* CaInO2I (C2/m): HSE mean first-shell distance at the I site 3.306 Å